First-principles data

According to r²SCAN+rVV10, a neutral Mn-on-Co antisite in V3Mn2Co (P4/mmm) (24-atom cell) (remark: doubtful) has a density of states within about 0.4 eV of the Fermi energy of 0.767 states/eV per atom, a spin polarisation of the electronic states near the Fermi level of 1.40 %, a total spin magnetic moment of the cell of 4.865 Bohr magnetons and a maximum local spin moment of 2.536 Bohr magnetons.

At the HSE06 level, Cu2ZnSnS4 (I-4) shows a computed max. energy gap near EF of 1.348 eV and a computed energy separation between the highest filled and lowest empty states of 1.348 eV.

At the r²SCAN+D3(BJ) level, the S_Cl defect (site 2 of 2) in Cl4HgTi2 (P-1) (1-in-16 replacement) (remark: doubtful: the cell isn't fully relaxed) shows a substitution energy of 0.2 eV.

According to SOGGA, the CuTa5W4(110) surface (P4/mmm) (9.1-Å-thick slab) has a density of states within about 0.2 eV of the Fermi energy of 0.878 states/eV per atom.

According to TASK, KLaNaO5Ta (P4/nmm) has a computed max. energy gap near EF of 5.375 eV and a computed energy separation between the highest filled and lowest empty states of 5.375 eV.

According to AM05, Pd has a density of states within about 0.4 eV of the Fermi energy of 1.802 states/eV per atom.

According to r2SCAN, the CdTe(001) surface (Pnma) (11.5-Å-thick slab) has an E_surf of 0.1 J/m2.

At the PBEsol level, the HgMgSe2(010) surface (Cm) (10.7-Å-thick slab) shows an EA of 4.5 eV.

According to rVV10, the B1 AsU(001) surface (17.1-Å-thick slab) has a work function of 3.9 eV.

According to HISS+SOC, the BaGeLi2O4(100) surface (I-42m) (8.1-Å-thick slab) has a computed energy band gap of 5.2 eV.

At the MACE-MPA-0 (machine-learned potential) level, Ba8HgO12Zn3 (P1) shows a ΔEf of -2.2 eV per atom.

According to M11-L, the Sr_i[0] defect in Ga2O4Sr (I-42d) (periodic cell with 28 atoms) has a computed max. energy gap near EF of 2.013 eV and a computed energy separation between the highest filled and lowest empty states of 2.013 eV. In experiments on undoped Ga2O4Sr (phase not stated), the optical gap is 4.7 eV (optical absorption).